Calculations on ordered In0.5Al1.5O3 (R3, #146) ((0001) biaxial strain, ε = +1.6%) with DFT (PBEsol) yield a calculated E_gap of 3.40 eV.

Calculations on tetraindium triselenide (R-3m, #166) with SCAN (remark: doubtful: it includes the strain energy of another functional's geometry) yield an enthalpy of formation of -0.45 eV per atom.

With AM05, we obtain for V4Zn5 intermetallic (I4/mmm, #139) ((001) biaxial strain, ε = +1.6%) a calculated E_gap of 0.00 eV.

Calculations on AuCu3Sn4 (P-6m2) with DFT (PBEsol) yield an electronic DOS in a window of about ±0.4 eV centered on the Fermi energy of 0.341 states/eV per atom.

With MACE-MPA-0 (machine-learned potential), we obtain for copper zinc tin oxide (CuZnSn2O6) (R3, #146) a cell volume per atom of 11.8 Å^3/atom.

With revTPSS, we obtain for copper nickel oxide (CuNi2O4) (Fd-3m, #227) a calculated E_gap of 0.00 eV.

With r2SCAN meta-GGA, we obtain for a sheet of Ga6TeSe2S3 (+1.6% uniaxial strain along a shortest lattice vector) an avg. NN distance rNN of 2.423 Å, a distance between the outermost atomic planes of 4.826 Å, a shortest bond length from Se to its first coordination sphere of 2.437 Å, a d_max from Se to its first coordination shell of 2.449 Å and a transverse in-plane strain ε_trans of -0.379 %.

Calculations on MnAg intermetallic (Pm-3m, #221) (in the unit cell of CdAg) with DFT (PBEsol) yield an incompressibility of 52 GPa.